- hydroxylated (0001) surface of α-Al<sub>2</sub>O<sub>3</sub> at a bridging OH coverage of 15.3 nm⁻², loss peak (mostly the O-H stretch of OH bonded to two Al; the lower in wavenumber of 2 such) in the infrared difference spectrum (after less before, reacting groups only, field normal to the surface, 20 cm-1 line width) of the step O-H* + SiMe3Cl → O-SiMe3* + HCl, 1.4 nm² cell: r2SCAN+rVV10 (remark: not checked against measurements; the product may have lower forms) infrared intensity lost (per cell, as that of one line of the same height) 7.1 km/mol
- β-Si<sub>3</sub>N<sub>4</sub>(0001) with surface densities of 6.0 nm⁻² for NH<sub>2</sub> and 6.0 nm⁻² for NH, loss peak (mostly the scissor of NH2 bonded to Si) in the infrared difference spectrum (after less before, reacting groups only, field normal to the surface, 20 cm-1 line width) of the step N-MoF5* + N2H4 → N-MoF4(NHNH2)* + HF (earlier: MoF6 binds at N-H and loses F as HF; one surface proton had also moved), 1.5 nm² cell: r2SCAN+rVV10 (remark: not checked against measurements; the product may have lower forms) infrared intensity lost (per cell, as that of one line of the same height) 91 km/mol
- alpha-cristobalite SiO<sub>2</sub> (101) surface carrying 4.9 × 10¹⁴ single silanols/cm², loss peak (mostly the O-H stretch of weakly hydrogen-bonded OH bonded to Si; the higher in wavenumber of 2 such) in the infrared difference spectrum (after less before, reacting groups only, field normal to the surface, 20 cm-1 line width) of the step O-HfCl3* + NH3 → O-HfCl2(NH2)* + HCl (earlier: HfCl4 binds at O-H and loses Cl as HCl), 1.6 nm² cell: r2SCAN+rVV10 (remark: not checked against measurements; the product may have lower forms) infrared intensity lost (per cell, as that of one line of the same height) 2.7 km/mol
- (001) face of silicon (2×1 structure, rest of the surface covered with H), loss peak (mostly the Ge-H stretch of GeH2 bonded to two Si; the higher in wavenumber of 2 such) in the infrared difference spectrum (after less before, reacting groups only, field normal to the surface, 20 cm-1 line width) of the step Cl* + H* → HCl(g) (with both atoms from the first of two neighbouring top atoms that aren't dimerised (SiH-Cl and GeH-H); each site atom also has an outer H), 2.4 nm² cell: r2SCAN+rVV10 (remark: not checked against measurements; this method's intensities are noisy on Si and Ge, and weak ones by twofold or more; the product may have lower forms) infrared intensity lost (per cell, as that of one line of the same height) 5.9 km/mol